Calculated properties

r2SCAN+D4 run on Zn6S5Se [Pmm2, no. 25] (remark: doubtful: it includes the strain energy of another functional's geometry) finished: E_form = -0.99 eV per atom
r2SCAN+rVV10 run on Sn2Al3RuZr3 [P-62m, no. 189] (remark: doubtful: it includes the strain energy of another functional's geometry) finished: E_form = -0.57 eV per atom
LDA run on Sn3TiS7Se [R3m, no. 160] (remark: doubtful: it includes the strain energy of another functional's geometry) finished: E_form = -0.72 eV per atom
HSE06 run on InAgCa2 [P4/mmm, no. 123] finished: E_form = -0.37 eV per atom